First-principles data

Task: estimate the HSE result for trigonal GeSi3O8 [No. 154].
Answer: static dielectric constant ε0 4.7

Task: estimate the PBE0 result for Ba3SrLa8F32 [P1].
Answer: static dielectric constant ε0 15.2

Task: estimate the r2SCAN, with HSE06's ε∞ result for rhombohedral Dy3CrO6 [No. 148].
Answer: static dielectric constant ε0 11.7

Q: What does r2SCAN+U give for NiO2 [R-3m]?
A: The static dielectric constant ε0 is 11.6.